Calculated properties

KHgBiBr3Cl3 (P1)
functional: DFT-r2SCAN
calculated band gap E_g: 3.00 eV

CdHgZn₂S₄ (P4̄2m), +1.8% shear strain between [110] and [001]
functional: DFT-HSE06
calculated band gap E_g: 1.97 eV

L12 ZrAl3 (Pm-3m)
functional: DFT-HSE06
calculated band gap E_g: 0.00 eV
measured: ZrAl3 (tetragonal, I4/mmm): band gap 0 eV (a metal, no gap)

Si₄Ge₃Sn (P3m1)
functional: DFT-PBEsol
calculated band gap E_g: 0.00 eV